Compound, Symmetry, Case, Theory, Remark, Isotropic HFCC for lanthanum-139 [MHz], Anisotropic ¹³⁹La hyperfine coupling constant b (A∥ = a + 2b) [MHz]
hexagonal La2O3, "P-3m1, No. 164", "defect pair of Ge on the La site and the H interstitial (Ge_La–H_i), charge +1, spin 1/2, about Cs symmetry, nucleus: La with 7 O at 2.33 to 2.75 Å and 1 H at 2.88 Å, 4.03 Å from the atom with the most spin, mean of 2 alike", DD-PBE0 on HSE06 geometries, this charge is never the stable one; the isotropic part lacks core polarization, 14.2, 1.41